LuScO3 in P-6m2 / HLE17 / electron effective mass 0.62 m0
Zn3MgSTe3 in R3m / GGA-PBEsol / E_form -0.57 eV/atom
Sn3Si5 in R3m, under 2 GPa / GFN1-xTB (tight binding) / cell volume per atom 25.0 Å³/atom
MgP2 in Pna21 / MACE-MPA-0 (machine-learned potential) / lowest optical phonon frequency at Γ (imaginary shown as negative) 58.09 cm-1